First-principles data

formula	symmetry	method	average volume per atom [A^3/atom]
tetragonal Ni4PtCu4	#139	r²SCAN	11.5
SrPd5Te2	Immm	r²SCAN	20.6
orthorhombic CsTbZnS3	#63	r²SCAN+rVV10	26.8
monoclinic CsRbK2Sb2O5	#8	r²SCAN	23.4
Na2LiMnBr6	P1	r²SCAN+U+rVV10	26.2
TaRhIrGa	I-4m2	r²SCAN	14.8
tetragonal Rb5Au2Te	#140	r²SCAN	42.6
monoclinic MnNiP	#11	r²SCAN	12.0
double perovskite barium lutetium tantalate	-	r²SCAN	14.7
orthorhombic Sr3In2As4	#58	r²SCAN+rVV10	28.5
monoclinic CuAgZn	#12	r²SCAN	14.2
TiFeNiSn	F-43m	r²SCAN	14.2
LaCoZn	C2/m	r²SCAN	20.7
tetragonal RhPdPtCu	#99	r²SCAN	14.0
monoclinic La2Fe2Ge2C	#12	r²SCAN	19.1
hexagonal SrLaSn	#194	r²SCAN	33.7